Task: estimate the HSE06 on r2SCAN geometries result for an O atom (bonded to 2 In and 1 Zn; to 2 In and 2 Zn without the defect; 3.69 Å from the defect) at an O vacancy holding one H (charge -1; as H on metal; the missing O was bonded to 2 In and 1 Zn; nearest metals Zn at 1.4 Å, Ga at 1.5 Å, In at 2.4 Å, Zn at 2.9 Å and Zn at 3.5 Å) in InGaZnO4 (amorphous, quench rate = 3 K/ps) (remark: such values missed their lab check; a learned potential made the glass; metals trap two of the electrons, and in HSE06 such forms are almost never as stable as charge +1; the sign means little, as η is near 1).
Answer: C_Q(¹⁷O) -3.31 MHz